Computed values

Q: What does GGA-PBEsol give for Zr₃O₂ (space group R-3c, #167)?
A: The N(E) within ~0.2 eV of E_F is 0.241 states/eV per atom, the G_VRH is 109.8 GPa, the modulus of elasticity (Hill average) is 277.0 GPa, the elastic stiffness coefficient c11 is 344.5 GPa, the elastic stiffness coefficient c12 is 92.94 GPa and the elastic stiffness coefficient c13 is 145.0 GPa.

Task: estimate the r²SCAN result for neutral Cr on the Li site in a sheet of LiCrBr₄ (36-site supercell).
Answer: calculated largest eigenvalue gap in the neighborhood of the Fermi level 1.090 eV and calculated highest occupied to lowest unoccupied eigenvalue gap 0.000 eV

Q: What does r2SCAN+SOC give for the (010) surface plane of HfIrAl₂ (space group Cmcm, #63) (9.6 Å slab)?
A: The work function Φ is 3.6 eV.

Task: estimate the vdW-DF2 result for a neutral He interstitial in ScHf3Ir12 (space group P4/mmm) (32-atom cell).
Answer: N(E) within ~0.4 eV of E_F 0.736 states/eV per atom

Q: What does GGA-PBEsol give for ScZr₂Bi (space group Cmcm, #63) (remark: without LO-TO splitting)?
A: The ω_max(Γ) is 220 1/cm.

Task: estimate the r²SCAN result for a neutral Br vacancy defect in Cs₂NaAsBr₆ (space group Fm-3m, #225) (30-site supercell).
Answer: total spin moment per cell 1 μ_B and max. atomic spin moment m_s 0.512 μ_B

Q: What does r2SCAN+SOC give for a neutral Zr-on-Au antisite (next to 5 Au and 5 Zr) in Zr2PdAu3 (space group P4mm) (24-atom cell)?
A: The N(E) within ~0.4 eV of E_F is 0.604 states/eV per atom.

Q: What does r²SCAN give for the (10-10) surface plane of Sc₃Pd₂Ni (space group P-3m1, #164) (3.9 Å slab)?
A: The calculated bandgap energy is 0.0 eV.

Q: What does r2SCAN+SOC give for the (101) surface plane of ordered Ta₂Ge₀.₅Si₀.₅ (space group P4/mcc, #124) (5.9 Å slab)?
A: The work function Φ is 3.9 eV.

Q: What does DD-RSH-CAM give for Cl on the F site (site 3 of 3) in SrGaF₅ (space group C2/c, #15) (substitution level 1/20)?
A: The calculated largest eigenvalue gap in the neighborhood of the Fermi level is 10.11 eV and the calculated highest occupied to lowest unoccupied eigenvalue gap is 10.11 eV.

Q: What does r²SCAN give for a (10-10) film of SrMgAg2Ga2 (about 12 Å thick, with Zn for the outermost Ag) (remark: doubtful)?
A: The N(E) within ~0.2 eV of E_F is 0.306 states/eV per atom.

Q: What does vdW-DF-C09 give for MoCr₂ (space group Fd-3m, #227)?
A: The N(E) within ~0.4 eV of E_F is 1.333 states/eV per atom.

Task: estimate the DFT-LDA result for a neutral In vacancy in Y5InAl2 (space group Fmmm) (32-atom cell, from the pure elements) (remark: doubtful: it includes the strain energy of another functional's geometry).
Answer: ΔE_f 3.1 eV

Q: What does r2SCAN+D3(BJ)-ATM give for an isolated sheet of Hf₃PtSe₈ (space group C2/m, #12) (layer count 1)?
A: The calculated lowest direct band-gap energy E_dir is 0.992 eV.

Q: What does r2SCAN+SOC give for Hf₂Zr₂C₃ (space group P-1, #2)?
A: The N(E) within ~0.2 eV of E_F is 0.321 states/eV per atom.

Task: estimate the MACE-MPA-0 (machine-learned potential) result for the (110) surface of Cr8Ru (space group I4/mmm) (18.1 Å film).
Answer: γ_surf 3.0 J/m²

Task: estimate the HSE result for Zn on the Cd site in ordered Cd₀.₂₅Hg₀.₇₅S (space group Pmn2₁, #31) (substitution level 1/4) (remark: doubtful: it includes the strain energy of another functional's geometry).
Answer: substitution energy -0.3 eV

Task: estimate the r²SCAN result for a sheet of TaWS3Se (space group Pm) (3 layers).
Answer: N(E) within ~0.2 eV of E_F 0.353 states/eV per atom

Task: estimate the PET-MAD-S 1.6 (machine-learned potential) result for Cs₂Rb₂OAt₂ (space group I4/mmm, #139).
Answer: volume per atom 47 Å3/atom

Task: estimate the r2SCAN+SOC result for the (010) surface plane of MgPdGa (space group Pnma, #62) (4.2 Å slab) (remark: doubtful).
Answer: N(E) within ~0.2 eV of E_F 0.332 states/eV per atom

Q: What does N12-SX give for the (10-10) surface plane of 2H-cuprous aluminate (space group P6₃/mmc, #194) (7.4 Å slab)?
A: The ionisation energy is 5.1 eV.

Task: estimate the r²SCAN result for YBiCl₆ (space group C2, #5).
Answer: calculated largest eigenvalue gap in the neighborhood of the Fermi level 4.518 eV and calculated highest occupied to lowest unoccupied eigenvalue gap 4.518 eV

Q: What does DFT-LDA give for ordered MgSe₀.₅Te₀.₅ (space group R-3m, #166)?
A: The elastic stiffness coefficient c13 is 35.22 GPa, the elastic stiffness coefficient c33 is 109.6 GPa, the elastic stiffness coefficient c44 is 44.23 GPa, the Poisson's ratio from the Hill-averaged bulk and shear moduli is 0.221, the longitudinal sound speed in the polycrystalline material is 4.981 km s⁻¹ and the transverse elastic wave velocity in the polycrystal is 2.980 km s⁻¹.

Q: What does GGA-PBEsol give for the (001) surface plane of BaPt₄Si₄ (space group I4/m, #87) (9.2 Å slab)?
A: The γ_surf is 1.2 J/m².